Simulation summary

formula; space group; case; theory; remark; result
rutile titanium dioxide; -; magnesium atom occupying a titanium lattice site (Mg_Ti), total magnetization (μB): 0 for q = 0, 1 for q = -1, metastable minimum for q = -1; hybrid DFT (HSE06); "the same atoms are lower as another defect; one charge is never the lowest (negative U); depends on the cell's size; the host also self-traps holes; such barriers missed their lab check, and real ones can be far lower"; hole capture barrier E_b (classical, CCD, initial charge state q = -1) 1.17 eV
an intermediate of the gas-phase protolysis GeCl(NH2)3 + NH3 → Ge(NH2)4 + HCl; -; singlet, whose only reacting bonds are the old H-N and the new Ge-N; r²SCAN-D4//ωB97X-D3(BJ); not checked against measurements; relative enthalpy ΔH at 298 K (isolated reactants taken as zero) 10.8 kJ mol⁻¹
Mg_Ga point defect close to the interface of amorphous SiO2 on amorphous InGaZnO4; -; depth in a-InGaZnO4 = 2.7 Å, relative to interface 1; HISS; "one site in one model; a metastable level in HSE06; the same calculation in HSE06 missed its lab check"; ε(0/-1) − E_VBM, a-InGaZnO4 1.39 eV
acetylacetone (enol) adsorbed on AlN(0001), with three F for every four top Al atoms; -; coverage 1.00 per nm², intact; ωB97M-V//r²SCAN+rVV10; "not checked against measurements; the slab has an unscreened polarization field; a bond of the surface opens"; adsorption energy (negative if bound) -3.90 eV
amorphous indium-zinc oxide (1:1 In:Zn); -; "O atom (bonded to 3 In and 1 Zn; 3.10 Å from the defect) at an O vacancy holding two H (charge +2; as one H on metal and a hydroxyl; the missing O was bonded to 2 In and 2 Zn; nearest metals Zn at 1.9 Å, In at 2.1 Å, Zn at 2.6 Å, In at 3.0 Å and In at 3.6 Å)"; DFT (r2SCAN); "not checked against measurements; a learned potential made the glass; without the cell's charged background, about 0.2 eV higher per unit of positive charge; with the core hole its sign may differ"; "O 1s XPS binding energy shift (initial-state approximation) referenced to the mean of all O sites in the defect-free film 0.17 eV; O 1s binding energy shift without final-state effects, relative to the same atom in the absence of the defect -0.17 eV"
(0001) surface of β-Si3N4 bearing 6.0 NH2 and 6.0 NH per square nanometer; -; "band of the antisymmetric N-H stretch of weakly hydrogen-bonded NH2 bonded to Hf and Si (the lower in wavenumber of 2 such; one mode per cell) at the reacting site after the step N-HfCl2(NH2)* + NH3 → N-HfCl(NH2)2* + HCl (earlier: HfCl4 binds at N-H and loses Cl as HCl, then NH3 replaces the grafted group's Cl with NH2, releasing HCl), simulation cell of 1.5 nm²"; DFT (PBEsol); "not checked against measurements; the product may have lower forms"; IR intensity per cell with the field normal to the surface 16 km/mol
amorphous SiO2 with 4.1 OH/nm²; -; "band of the rock of CH2 bonded to C and Si (mixed with the rock of CH3 bonded to C; rock of CH2 bonded to two C; one mode per cell) at the reacting site before the step O-H* + O-Si(nPr)Cl2* → (O)2Si(nPr)Cl* + HCl (earlier: Si(nPr)Cl3 binds at O-H and loses Cl as HCl), simulation cell of 1.5 nm²"; rev-vdW-DF2; "such values missed their lab check in r2SCAN+rVV10; one small patch, and a learned potential made the glass"; ν̃_harm 789 cm⁻¹
InP; F-43m; interstitial Li at the P core of the perfect 60° dislocation, Burgers vector 1/2⟨110⟩, line along ⟨110⟩, glide plane (111), core structure: glide set, with a 5/7 ring and a single period, one defect per 16.7 Å of line; HSE06 on r²SCAN geometries; "the same calculation in r2SCAN missed its lab check in Si; includes the potential of a charged line, which depends on the cell"; "defect–dislocation interaction energy, attraction counted as positive, Fermi energy 0.81 eV above the valence band edge 0.53 eV; defect–dislocation interaction energy, attraction counted as positive, Fermi energy 1.2 eV above the valence band edge 0.53 eV"
amorphous InGaZnO4 with a low mass density of 5.24 g cm⁻³; -; "metal with a share of the trapped electrons at an O vacancy holding one H (charge -1; with two electrons trapped on metals)"; r²SCAN ΔSCF; "not checked against measurements; a learned potential made the glass; some sites may ionize in a larger cell; some sites include a lasting rearrangement of the glass; most sites are probably less stable than at charge +1"; In 3d ΔBE spread (1σ over the 28 selected sites that are In) 0.36 eV
GaN (gallium nitride); -; boron atom occupying a gallium lattice site complexed with a scandium atom occupying a gallium lattice site (B_Ga–Sc_Ga), charge +1, Cs symmetry, local vibrational mode: the 2nd highest of 8; DFT (r2SCAN); -; "ν_harm 939 cm⁻¹; harmonic local-mode frequency with boron-10 substituted for the defect's boron-11 atom 970 cm⁻¹"
the aqueous cleavage of the Si-O bond of Si(OH)3-OSi(OH)3 (a cluster model of SiO2) by HF; -; 6 further explicit waters, etchant at 1 mol/L, associative path; ωB97M-V/C-PCM//B3LYP-D4; this method missed its lab check; "ΔG of the reactant complex vs. separated reactants (25 °C) 14.7 kJ mol⁻¹; free energy of the Si–F bond-forming transition state TS1 relative to the isolated reactants at 25 °C 55.5 kJ mol⁻¹; Gibbs energy change from the separated reactants to the first intermediate (adduct) at 25 °C 36.2 kJ mol⁻¹; Gibbs energy ΔG of transition state 2 (transfer of hydrogen) relative to the infinitely separated reactants at 25 °C 34.8 kJ mol⁻¹; relative free energy at 25 °C of the adduct formed as the second intermediate, with the sum of the isolated reactants set to zero 31.1 kJ mol⁻¹; Gibbs free energy change from the isolated reactants to transition state 3 (silicon–oxygen bond scission) at 25 °C 32.2 kJ mol⁻¹"
bixbyite In2O3; Ia-3; Ir on In's site, charge +1, spin 1/2, on the In site with 6 O at a mean 2.18 Å, about Ci symmetry, nucleus: O with 1 Ir at 2.00 Å and 3 In at 2.22 to 2.29 Å, 2.0 Å from the atom with the most spin, mean of 2 alike; r²SCAN on HSE06 geometries; in a test radical the isotropic part was over 25% off the all-electron value; "isotropic ¹⁷O HFCC -9.82 MHz; ¹⁷O anisotropic HFCC A_aniso (A∥ = A_iso + 2A_aniso) -10.8 MHz"